crystal; symmetry; system; functional; remark; result
HF/(2×1)-O/W(110) with half a monolayer of threefold-site O; -; coverage 0.88 per nm², intact; r2SCAN+rVV10; -; "Q_Bader(adsorbate), net -0.02 e; change in surface work function due to the adsorbate -0.10 eV"
gas-phase reaction CH3CHCHCCH → CH3CHCCCH + H; -; -; CCSD(T)//PBE0-D3(BJ); not checked against measurements; ΔH_298K of reaction 429.2 kJ mol⁻¹
α-cristobalite SiO2(101) with 4.9 single silanols per nm²; -; "reaction O-SiMe3* + H → O-SiMe2* + CH4 (ligand's removal by a hydrogen atom; following O-H* + SiMe3(NMe2) → O-SiMe3* + HNMe2; the grafted Si is bonded to one O of the surface), 1.63 nm² cell"; RPBE//r2SCAN+rVV10; "not checked against measurements; a lower path may exist"; "activation barrier relative to the adsorbed state 0.86 eV; transition state energy with respect to the isolated reactants 0.87 eV; reverse reaction barrier relative to the adsorbed product state 1.73 eV"
pair of neutral Si and Mo atoms in vacuum; -; lowest electronic state found, spin-unrestricted; scalar-relativistic r2SCAN; spin-contaminated, so the true ground state's may differ; "N↑ − N↓ at 2 Å separation 4; N↑ − N↓ at 2.2 Å separation 4"
an isolated pair of neutral He and Nb atoms; -; lowest electronic state found, spin-unrestricted; scalar-relativistic r2SCAN; -; "N↑ − N↓ at 1.3 Å separation 5; N↑ − N↓ at 1.4 Å separation 5; N↑ − N↓ at 1.5 Å separation 5; N↑ − N↓ at 1.6 Å separation 5; N↑ − N↓ at 1.8 Å separation 5; N↑ − N↓ at 2 Å separation 5"
Os; P6₃/mmc, No. 194; I1 stacking fault on (0001), under 3% compressive strain along the plane's normal, counting the work against that constant stress; LDA on r2SCAN geometries; not checked against measurements; planar fault energy 527 mJ/m²
pair of neutral Be and Mg atoms in vacuum; -; lowest electronic state found, relative to the separate atoms; scalar-relativistic MP2; not checked against measurements; "two-body interaction energy at 0.05 Å separation 9945.6 eV; two-body interaction energy at 0.07 Å separation 6378.9 eV; two-body interaction energy at 0.1 Å separation 3827.4 eV; two-body interaction energy at 0.125 Å separation 2697.9 eV; two-body interaction energy at 0.15 Å separation 1986.7 eV; two-body interaction energy at 0.2 Å separation 1185.9 eV"
H₂O₂ + GeCl(OH)₂(OGeH₃) → GeCl(OH)₂(OOH) + GeH₃(OH) (in water); -; undissociated molecules at 1 mol/L in pure water, no explicit solvent; ωB97M-V/SMD//B3LYP-D4; checked against only a few measurements; "ΔG at 25 °C 22.4 kJ mol⁻¹; reaction energy (electronic, no ZPE or thermal corrections) 26.3 kJ mol⁻¹"
In-Ga-Zn oxide (amorphous, 5:1:6 metal atomic ratio); -; "In atom (neighbours O at 2.14, 2.18, 2.20, 2.22 and 2.47 Å; H at 1.86 Å; nearest metal Zn at 2.96 Å; 1.86 Å from the defect) at interstitial H (charge -1; as H on metal; nearest metals In at 1.9 Å, Zn at 1.9 Å, Zn at 2.4 Å, In at 2.5 Å and Ga at 3.2 Å)"; HSE06 on r2SCAN geometries; "such values missed their lab check, which had only other elements; a learned potential made the glass; usually not the lowest form at this charge"; "C_Q(¹¹⁵In) 248 MHz; electric field gradient asymmetry parameter 0.77"
atomic chlorine on the aluminum/nickel-terminated NiAl(110) surface precovered with oxygen at 8.5 atoms/nm²; -; 0.94 nm² cell; r2SCAN+rVV10//rev-vdW-DF2; "the same calculation in rev-vdW-DF2 missed its lab check on clean surfaces; the surface itself rearranges; the layer rearranges into a higher form than its reference, and a lower one may exist"; "binding energy to the surface (negative if bound) -3.02 eV; coverage-induced change in adsorption energy from the clean surface (positive if weaker) 0.44 eV"
Ge; Fd-3m; ordered alloy with Ti on 1 of 16 Ge sites, neutral Ge15Ti cell of symmetry F-43m, in tension along [111], other stresses relaxed; r2SCAN; -; "transverse strain perpendicular to the loading direction and to [11̄0] at 15% tensile strain -2.5 %; transverse strain perpendicular to the loading direction and to [11̄0] at 17.5% tensile strain -3.0 %; transverse strain perpendicular to the loading direction and to [11̄0] at 18.6% tensile strain -3.2 %; transverse strain perpendicular to the loading direction and to [11̄0] at 20% tensile strain -3.4 %"
isolated Ru adatom on a 1T-SnS₂ monolayer; -; -; HSE06+D3(BJ)//r2SCAN+rVV10; "the same calculation in r2SCAN+rVV10 missed its lab check on metal adatoms; functionals disagree on its spin"; energy change on adsorbing an isolated atom on the surface (negative if bound) -4.525 eV
bare TiN(100) slab; -; "MoO2Br2 adsorbed on a full inhibitor layer of acetylacetone (enol) (bound by Hacac → C5H7O2* + ½ H2; 3.4 per nm²), less one molecule per cell,, 1.78 nm² cell"; rev-vdW-DF2//r2SCAN+rVV10; "not checked against measurements; the adsorbed precursor is ionized, so this holds only at about one per cell"; energy of molecular adsorption, with negative values meaning bound -0.87 eV
magnesium-doped HfO₂, monoclinic P21/c polymorph, 3.12% cation-site substitution, 1.56% of O sites vacant as compensation; -; clamped to the polar phase's (001) plane at +1% biaxial strain, in its own lowest orientation, one quasi-random Hf31MgO63 cell; r2SCAN+rVV10; -; "monoclinic angle β 99.1 °; crystal volume per cation-sublattice site 34.37 Å³; mean in-plane stress (tensile positive) 3.3 GPa"
an isolated pair of neutral Ga and As atoms; -; lowest electronic state found, relative to the separate atoms; scalar-relativistic Hartree-Fock; not checked against measurements; "two-body interaction energy at 2 Å separation 0.670 eV; two-body interaction energy at 2.2 Å separation -0.169 eV"
SiCl2SiCl3 adsorbed on Sc/Si-terminated ScSi(010) (axes c < a < b); -; -; rev-vdW-DF2; a bond is so stretched that an adsorbate may be little more than its pieces; "adsorbate net charge from Bader charge analysis -1.64 e; adsorption-induced work function shift Δφ for a surface area of 1.16 nm² per adsorbate 1.09 eV; top harmonic vibrational frequency of the adsorbed species 512 cm-1"
H interstitial near the amorphous ZrO₂/amorphous Al₂O₃ interface; -; 1.7 Å into the amorphous Al2O3 from interface 1, bonded to 1 O at charge +1, bonded to 1 Al at charge -1; r2SCAN; "one site in one model; shallow levels aren't counted"; "equilibrium charge state for EF = E_VBM of a-ZrO₂ 1 e; stable charge q with the Fermi energy at the amorphous ZrO₂ conduction-band edge -1 e"
hydrogenated amorphous silicon carbonitride (a-SiCN:H, 39 at.% H, Si₃₆N₂₂C₂₈H₅₄ cell); -; reaction Si-CH3 + HBr → Si-Br + CH4 of one molecule with one Si-CH3 bond, lowest found in a search over such bonds; PBE0-D3(BJ) on r2SCAN+rVV10 geometries; "the same calculation in r2SCAN+rVV10 missed its lab check on reaction energies; the glass is a bond-switching model"; reaction energy ΔE (from the isolated molecule and bare glass, byproduct released as gas, negative if favorable) -1.39 eV
TaRuSi; Ima2, No. 46; r2SCAN structure, axes c < a < b; PBEsol; -; "product of bulk resistivity and electron mean free path for current along a, with constant mean free path 12.5 ×10⁻¹⁶ Ω m²; ρ₀λ product along b (constant mean free path approximation) 44.5 ×10⁻¹⁶ Ω m²; ρλ along the c axis at constant λ 59.4 ×10⁻¹⁶ Ω m²; constant-mean-free-path ρλ (harmonic mean over the three principal axes) 25.2 ×10⁻¹⁶ Ω m²"
aqueous cleavage of the Si-N bond of Si(OSi(OH)3)(OH)2-NHSiH3 (a cluster model of nitride with silica on it) by HF; -; 3 further explicit waters, etchant at 1 mol/L, associative path; ωB97M-V/SMD//B3LYP-D4; "this method missed its lab check; ωB97M-V's Si-N barriers are far below those from measured etch rates"; "Gibbs free energy of activation ΔG‡ at 25 °C for the greatest climb from the reactants or any previously reached minimum 36.2 kJ mol⁻¹; log10 of the Eyring rate constant per bond (s⁻¹) at 25 °C and 1 M etchant 6.5; log_10 of the per-bond second-order Eyring rate constant (M⁻¹ s⁻¹) at 25 °C in the dilute limit 6.5"
sudburyite (PdSb); P63/mmc; r2SCAN structure; HSE06; -; "ballistic conductance per unit area across the (0001) plane 0.770 ×10¹⁵ S/m²; ballistic conductance per unit area across the (101̄0) plane 0.724 ×10¹⁵ S/m²; ballistic conductance per unit area across the (112̄0) plane 0.751 ×10¹⁵ S/m²; ballistic conductance per unit area across the (101̄1) plane 0.731 ×10¹⁵ S/m²"
indium gallium oxide (amorphous, 1 In per 1 Ga); -; O atom (bonded to 3 In at 2.05 to 2.09 Å), defect-free, quenched sample 4; HSE06 on r2SCAN geometries; "such values missed their lab check; a learned potential made the glass"; ¹⁷O NMR quadrupolar coupling parameter C_Q 4.55 MHz
amorphous Ga-Zn oxide (Ga:Zn = 1:2); -; "Zn atom (bonded to 4 O; 3.74 Å from the defect) at interstitial H (charge -1; as a hydroxyl; nearest metals Ga at 2.3 Å, Ga at 2.5 Å, Ga at 2.6 Å, Zn at 3.1 Å and Zn at 3.1 Å)"; r2SCAN; "such values missed their lab check; a learned potential made the glass; metals trap two of the electrons, and in HSE06 such forms are almost never as stable as charge +1"; "⁶⁷Zn NQCC (C_Q) 14.2 MHz; electric field gradient asymmetry parameter 0.57"
amorphous InGaZnO4 of low density (5.24 g/cm³); -; "O atom (bonded to 1 In, 1 Ga and 1 Zn; 2.74 Å from the defect) at interstitial H (charge +1; as a hydroxyl; nearest metals Zn at 2.4 Å, In at 2.5 Å, In at 2.7 Å, In at 2.7 Å and Zn at 3.6 Å)"; HSE06 on r2SCAN geometries; "such values missed their lab check; a learned potential made the glass"; ¹⁷O NMR quadrupolar coupling parameter C_Q 5.74 MHz